First-principles data

## Cl-passivated Si(001)-(2×1) with +3.0% biaxial in-plane strain, reaction SiH4(g) + Cl* → H* + SiH3Cl(g) (exchange with a surface group; the two bonds swap partners) at a surface Si atom, lateral cell area of 2.51 nm²
transition-state theory on ωB97M-V//r2SCAN+rVV10 results
remark: not checked against measurements
log rate (base 10, s⁻¹ per free site) with the gas at 1 Torr as the initial state, at 400 °C: -7.8
log rate (base 10, s⁻¹ per free site) with the gas at 1 Torr as the initial state, at 600 °C: -5.3
log rate (base 10, s⁻¹ per free site) with the gas at 1 Torr as the initial state, at 800 °C: -3.6
log rate (base 10, s⁻¹ per free site) with the gas at 1 Torr as the initial state, at 1000 °C: -2.5

## amorphous SiO2 with 4.1 OH per nm², etch step (*O)3SiF + CH2F2(g) → (*O)2SiF2 + *OCH2F (CH2F2 breaking the Si-O back bond), at the Si that starts bonded to F at 1.58, O at 1.60, O at 1.61 and O at 1.63 Å, whose 1.63 Å bond breaks, 1.45 nm² cell
transition-state theory on RPBE//r2SCAN+rVV10 results
remark: r2SCAN+rVV10 missed its lab check on barriers; a lower path may exist; one patch of a glass that a learned potential made; one site of one small amorphous model; the reference surface relaxed to a lower form; the surface is metastable, as it has a lower form
log10 of the rate of passage through the TS in s⁻¹ per free site from the gas-phase reactant at 1 Torr and 25 °C: -46.9
log10 of the rate of passage through the TS in s⁻¹ per free site from the gas-phase reactant at 1 Torr and 250 °C: -25.9
log10 of the rate of passage through the TS in s⁻¹ per free site from the gas-phase reactant at 1 Torr and 600 °C: -14.5